Calculated properties

Sn3STe5 (space group P3m1) by rVV10 -> D(E) averaged from about 0.2 eV below to about 0.2 eV above EF 0.636 states/eV per atom
In5N2AsSb2 (space group R3m) by vdW-DF -> D(E) averaged from about 0.2 eV below to about 0.2 eV above EF 0.189 states/eV per atom
W2B3 (space group Imm2) by r²SCAN-L -> D(E) averaged from about 0.2 eV below to about 0.2 eV above EF 0.268 states/eV per atom
TiZr3N2 (space group Amm2) by r2SCAN -> D(E) averaged from about 0.2 eV below to about 0.2 eV above EF 0.467 states/eV per atom, orientationally averaged unscreened plasma frequency 3.674 eV, directionally averaged resistivity–mean free path product 15.53 10⁻¹⁶ Ω m²
HgRuSr2O6 (space group C2/m), in the Sr2RuZnO6 lattice by BLYP+U -> D(E) averaged from about 0.2 eV below to about 0.2 eV above EF 0.425 states/eV per atom, near-EF spin polarization 94.27 %, maximum local spin moment 1.271 Bohr magnetons
AuGeAs2 (space group C2/m), (010) plane strained biaxially by +1.5% by optB88-vdW -> D(E) averaged from about 0.2 eV below to about 0.2 eV above EF 0.384 states/eV per atom, average band velocity magnitude at EF 8.471 10⁵ m/s
RuW4Ta3 (space group Pmm2) by PBEsol -> D(E) averaged from about 0.2 eV below to about 0.2 eV above EF 0.728 states/eV per atom, G_VRH 99.11 GPa, isotropic Young's modulus in the Voigt–Reuss–Hill (VRH) scheme 265.1 GPa, Poisson's ratio (Hill) 0.338, longitudinal wave velocity of the polycrystalline aggregate 4.804 km/s, transverse elastic wave velocity in the polycrystal 2.379 km/s
ZrSn6 (space group Fm-3m), on the lattice of ZrIn6 by PBEsol (remark: doubtful: the k-mesh, or the interpolation on it, may be too coarse) -> D(E) averaged from about 0.2 eV below to about 0.2 eV above EF 0.665 states/eV per atom
SnInMg2Sr (space group I4mm), shear strain of +5.4% between the [110] and [001] directions by WC -> D(E) averaged from about 0.2 eV below to about 0.2 eV above EF 0.278 states/eV per atom
CrB-type CaSi (space group Cmcm), -3% uniaxial strain along [100], other dimensions held by PBEsol+D3 -> D(E) averaged from about 0.2 eV below to about 0.2 eV above EF 0.481 states/eV per atom, average band velocity magnitude at EF 3.872 10⁵ m/s, E_strain 7.034 meV per atom, uniaxial stress (tension positive) -3.246 GPa
VTa2C (space group P6_3/mmc) by r2SCAN -> D(E) averaged from about 0.2 eV below to about 0.2 eV above EF 0.975 states/eV per atom
AlB2-type titanium diboride by HSEsol -> D(E) averaged from about 0.2 eV below to about 0.2 eV above EF 0.096 states/eV per atom
AgY (space group Cmcm) by HSE06 -> D(E) averaged from about 0.2 eV below to about 0.2 eV above EF 0.661 states/eV per atom, average band velocity magnitude at EF 3.732 10⁵ m/s, G_VRH 14.01 GPa, isotropic Young's modulus in the Voigt–Reuss–Hill (VRH) scheme 39.05 GPa, Poisson's ratio (Hill) 0.394, longitudinal wave velocity of the polycrystalline aggregate 3.492 km/s
AgEu4As (space group Cmmm) by SOGGA (remark: doubtful) -> D(E) averaged from about 0.2 eV below to about 0.2 eV above EF 1.546 states/eV per atom
GaAuMg4 (space group I422) by HSE06 -> D(E) averaged from about 0.2 eV below to about 0.2 eV above EF 0.278 states/eV per atom
Al4FeMn3 (space group P4/mmm) by LDA -> D(E) averaged from about 0.2 eV below to about 0.2 eV above EF 0.846 states/eV per atom, near-EF spin polarization -54.74 %, maximum local spin moment 1.910 Bohr magnetons